First-principles data

## hexagonal Lu$_{5}$Sn$_{3}$ in P6$_{3}$/mcm, No. 193
HSE06 results
ΔH$_{f}$: -0.76 eV/atom

## monoclinic K₃SmAs₂S₈ in C2/c
r2SCAN+D3 results
lattice parameter a: 10.348 angstrom
lattice parameter b: 18.595 angstrom
unit-cell parameter c: 8.740 angstrom
beta: 116.44 degrees

## double perovskite Ca$_{2}$AlNbO$_{6}$
PBE results
remark: of the electrons alone, at long wavelengths
optical index n: 2.14
birefringence magnitude: 0.0190

## tetragonal LaPd$_{2}$As$_{2}$ in I4/mmm, No. 139
LAK results
volume: 20.5 Å³ per atom